Computed values

[r2SCAN with semicore states] amorphous indium zinc oxide with an atomic In:Zn ratio of 1:2, O atom (bonded to 2 In and 2 Zn at 1.96 to 2.20 Å), defect-free, quenched sample 2 (remark: such values missed their lab check; a learned potential made the glass): ¹⁷O C_Q = 1.76 MHz
[LAK on r2SCAN geometries] a-In–Ga–Zn–O with cation ratio In:Ga:Zn = 1:1:2, O atom (bonded to 1 In and 2 Ga; 3.40 Å from the defect) at an O vacancy holding two H (charge +2; as one H on metal and a hydroxyl; the missing O was bonded to 1 In and 3 Zn; nearest metals Zn at 2.0 Å, Zn at 2.0 Å, In at 2.1 Å, Zn at 2.4 Å and Zn at 3.6 Å) (remark: such values missed their lab check; a learned potential made the glass): ¹⁷O C_Q = 3.72 MHz